Simulation summary

* Li1 Na1 Nb1 O6 Ta1 [R3, #146], +1.2% strain applied along the [0001] axis: PBE mean transverse strain ε_trans -0.043 %
* HgZnSeTe [R3m], -1% uniaxial strain along [11-20]: PBE mean transverse strain ε_trans 0.312 %
* NiAs-type titanium(II) sulfide, -0.5% strain applied along the [0001] axis: PBE mean transverse strain ε_trans 0.170 %
* Mo1 N2 W1 [P-3m1, #164], -1% strain applied along the [0001] axis: PBEsol mean transverse strain ε_trans 0.302 %